DFT results

r2SCAN+rVV10 run on pyrrole adsorbed on TiN(111), with a full layer of NH in the places of the next N, undissociated, 1.08 molecules/nm² (remark: an idealized termination) finished: shortest hydrogen bond (N-H···N, from the adsorbate's H to the acceptor) = 2.31 Å, largest change in N-H bond length on adsorption = 0.012 Å